First-principles data

r²SCAN predicts that BaIrF6 (barium hexafluoroiridate(IV)) [R-3, #148] has a band gap pressure coefficient of -21.6 meV/GPa, a theoretical dE_g/d ln V of 0.92 eV, a log-log slope of magnetic moment versus volume of 0.02 and a modulus of hydrostatic compression of 42.5 GPa.
r2SCAN+U predicts that Cs2KCrF6 [Fm-3m] has a band gap pressure coefficient of 29.7 meV/GPa, a theoretical dE_g/d ln V of -1.21 eV, a theoretical direct-gap volume deformation potential a_V of -1.21 eV, a log-log slope of magnetic moment versus volume of 0.02 and a modulus of hydrostatic compression of 40.9 GPa.
r2SCAN+rVV10 predicts that C5H4O4 [Cmcm] has a band gap pressure coefficient of -63.4 meV/GPa, a theoretical dE_g/d ln V of 0.85 eV, a theoretical direct-gap volume deformation potential a_V of 0.85 eV and a modulus of hydrostatic compression of 13.4 GPa.
r²SCAN predicts that LaScP2O8 [P-3m1, #164] has a band gap pressure coefficient of 46.9 meV/GPa, a theoretical dE_g/d ln V of -5.59 eV, a theoretical direct-gap volume deformation potential a_V of -5.66 eV and a modulus of hydrostatic compression of 119 GPa.
r²SCAN gives TiZr2Mg3N6 [C2/m, #12] a band gap pressure coefficient of -4.6 meV/GPa, a theoretical dE_g/d ln V of 0.90 eV, a theoretical direct-gap volume deformation potential a_V of -0.10 eV and a modulus of hydrostatic compression of 194 GPa.
r²SCAN gives TcMg2NaN4 [Pmn21, #31] a band gap pressure coefficient of 21.3 meV/GPa, a theoretical dE_g/d ln V of -2.08 eV, a theoretical direct-gap volume deformation potential a_V of -2.06 eV and a modulus of hydrostatic compression of 97.4 GPa.
r²SCAN predicts that Ti3Bi6TeO18 [P1, #1] has a band gap pressure coefficient of 3.1 meV/GPa, a theoretical dE_g/d ln V of -0.24 eV, a theoretical direct-gap volume deformation potential a_V of 0.79 eV and a modulus of hydrostatic compression of 77.7 GPa.
r2SCAN+rVV10 gives In2AsP [P-4m2, #115] a band gap pressure coefficient of 85.1 meV/GPa, a theoretical dE_g/d ln V of -5.56 eV, a theoretical direct-gap volume deformation potential a_V of -5.56 eV and a modulus of hydrostatic compression of 65.3 GPa.
r²SCAN predicts that Rb3CoO2 [Pnma] has a band gap pressure coefficient of 89.0 meV/GPa, a theoretical dE_g/d ln V of -2.26 eV, a theoretical direct-gap volume deformation potential a_V of -2.29 eV, a log-log slope of magnetic moment versus volume of 0.06 and a modulus of hydrostatic compression of 25.4 GPa.
r²SCAN predicts that La2O2(CO3) (lanthanum oxycarbonate) [C2/c, #15] has a band gap pressure coefficient of 11.0 meV/GPa, a theoretical dE_g/d ln V of -1.26 eV, a theoretical direct-gap volume deformation potential a_V of -1.26 eV and a modulus of hydrostatic compression of 115 GPa.
r2SCAN+U gives SnMnLaBaO6 [Cm, #8] a band gap pressure coefficient of -39.2 meV/GPa, a theoretical dE_g/d ln V of 5.44 eV, a theoretical direct-gap volume deformation potential a_V of 5.07 eV, a log-log slope of magnetic moment versus volume of 0.23 and a modulus of hydrostatic compression of 139 GPa.
r²SCAN gives K3NaRu2O8 [C2/c] a band gap pressure coefficient of -35.0 meV/GPa, a theoretical dE_g/d ln V of 1.02 eV, a theoretical direct-gap volume deformation potential a_V of 0.86 eV, a log-log slope of magnetic moment versus volume of 0.06 and a modulus of hydrostatic compression of 29.2 GPa.